Computed values

Formula; Space group; Method; Frequency of the most intense IR-active phonon [1/cm]; Intensity of the strongest IR band [km/mol]; Summed IR intensity ΣI_IR [km/mol]; Highest longitudinal-optic (LO) polar mode frequency [1/cm]
monoclinic Y3ONSe2; C2/m; r²SCAN; 359; 1447; 5958; 674